{"formula": "monoclinic S4 Sn1 Ti1", "sg": "C2/m", "case": "ultrathin sheet, 2 ML", "xc": "DFT-LDA", "remark": "doubtful", "density of states within about 0.2 eV of the Fermi energy [states/eV per atom]": 0.181}
{"formula": "rhombohedral Co1 Pd1(11-20) surface", "sg": "R-3m", "case": "d_slab = 8.0 Å", "xc": "WC", "density of states within about 0.2 eV of the Fermi energy [states/eV per atom]": 1.263, "spin polarisation in the vicinity of the Fermi level [%]": -75.08, "largest atomic spin magnetic moment [Bohr magnetons]": 2.068}
{"formula": "Co1 Fe1", "case": "(010) surface slab, slab thickness ca. 10 Å, Miller indices {110} in the underlying cubic lattice, Mn substitution at the outermost Fe positions", "xc": "DFT-LDA", "density of states within about 0.2 eV of the Fermi energy [states/eV per atom]": 1.190, "spin polarisation in the vicinity of the Fermi level [%]": -40.14, "largest atomic spin magnetic moment [Bohr magnetons]": 3.083}
{"formula": "orthorhombic Ge2 Pt1 Zr1(010) surface", "sg": "Pmn2_1", "case": "d_slab = 6.2 Å", "xc": "GGA-PBE", "density of states within about 0.2 eV of the Fermi energy [states/eV per atom]": 0.583}
{"formula": "LaRhSi3", "sg": "I4mm", "case": "(100) surface, 10.6 Å film", "xc": "GGA-PBE", "density of states within about 0.2 eV of the Fermi energy [states/eV per atom]": 0.354}
{"formula": "TaNbC2", "sg": "C2/m", "case": "(010) surface, 4.7 Å film", "xc": "r2SCAN meta-GGA", "density of states within about 0.2 eV of the Fermi energy [states/eV per atom]": 0.518}
{"formula": "trigonal Ga3 Pt2(0001) surface", "sg": "P-3m1", "case": "d_slab = 10.4 Å", "xc": "GGA-PBEsol", "remark": "doubtful", "density of states within about 0.2 eV of the Fermi energy [states/eV per atom]": 0.189}
{"formula": "C16 Zr2Ni", "sg": "I4/mcm", "case": "(101) surface, 8.2 Å film", "xc": "r2SCAN meta-GGA", "density of states within about 0.2 eV of the Fermi energy [states/eV per atom]": 1.146}
{"formula": "orthorhombic C1 Ge1 Sn2", "sg": "Pmn2_1", "xc": "r2SCAN meta-GGA", "density of states within about 0.2 eV of the Fermi energy [states/eV per atom]": 0.057}
{"formula": "CaCdZn", "sg": "Ima2", "xc": "RPBE+D3", "density of states within about 0.2 eV of the Fermi energy [states/eV per atom]": 0.563}
{"formula": "hexagonal C1 Si1 W2", "sg": "P-6m2", "xc": "GGA-PBE", "density of states within about 0.2 eV of the Fermi energy [states/eV per atom]": 0.324, "mean Fermi velocity ⟨vF⟩ [10⁵ m/s]": 4.877}
{"formula": "Cd1 Mg3", "case": "(0001) surface slab, around 10 Å in thickness", "xc": "GGA-PBE", "density of states within about 0.2 eV of the Fermi energy [states/eV per atom]": 0.469}
{"formula": "hexagonal Pb1 Ti3(0001) surface", "sg": "P6_3/mmc", "case": "d_slab = 9.5 Å", "xc": "DFT-LDA", "density of states within about 0.2 eV of the Fermi energy [states/eV per atom]": 1.555}
{"formula": "tetragonal Ag1 Cu2 Ti1 W1(110) surface", "sg": "I4mm", "case": "d_slab = 7.7 Å", "xc": "r2SCAN meta-GGA", "density of states within about 0.2 eV of the Fermi energy [states/eV per atom]": 0.879}
{"formula": "purple plague (AuAl2)", "sg": "Fm-3m", "case": "(111)-oriented surface, d_slab = 3.5 Å", "xc": "MS2", "density of states within about 0.2 eV of the Fermi energy [states/eV per atom]": 0.384}
{"formula": "monoclinic Mo2 W3(100) surface", "sg": "C2/m", "case": "d_slab = 6.5 Å", "xc": "r2SCAN meta-GGA", "density of states within about 0.2 eV of the Fermi energy [states/eV per atom]": 0.913}
{"formula": "face-centered cubic Au(111) surface", "case": "d_slab = 4.7 Å", "xc": "PBE+SOC", "density of states within about 0.2 eV of the Fermi energy [states/eV per atom]": 0.327}
{"formula": "cubic Al1 Au1 Ga1", "sg": "F-43m", "xc": "WC", "density of states within about 0.2 eV of the Fermi energy [states/eV per atom]": 0.280, "mean Fermi velocity ⟨vF⟩ [10⁵ m/s]": 12.03}
{"formula": "monoclinic C1 N1 Nb1 W1(010) surface", "sg": "Cm", "case": "d_slab = 4.4 Å", "xc": "DFT-LDA", "density of states within about 0.2 eV of the Fermi energy [states/eV per atom]": 0.821}
{"formula": "epsilon-Ti2N(100) surface", "case": "d_slab = 5.0 Å", "xc": "GGA-PBE", "density of states within about 0.2 eV of the Fermi energy [states/eV per atom]": 1.529}
{"formula": "monoclinic Ir1 Pd3(010) surface", "sg": "P2_1/m", "case": "d_slab = 3.9 Å", "xc": "PW91", "density of states within about 0.2 eV of the Fermi energy [states/eV per atom]": 1.560}
{"formula": "trigonal Fe1 S2 Ti1(10-10) surface", "sg": "P-3m1", "case": "d_slab = 11.6 Å", "xc": "GGA-PBE", "density of states within about 0.2 eV of the Fermi energy [states/eV per atom]": 0.734, "spin polarisation in the vicinity of the Fermi level [%]": -57.92, "largest atomic spin magnetic moment [Bohr magnetons]": 2.514}
{"formula": "AgCuZn2", "sg": "P4/mmm", "case": "(110) surface, 4.3 Å film", "xc": "WC", "remark": "doubtful", "density of states within about 0.2 eV of the Fermi energy [states/eV per atom]": 0.337}
{"formula": "KFe2As2", "sg": "I4/mmm", "xc": "DFT-LDA", "density of states within about 0.2 eV of the Fermi energy [states/eV per atom]": 0.928, "spin polarisation in the vicinity of the Fermi level [%]": -62.93, "largest atomic spin magnetic moment [Bohr magnetons]": 0.709}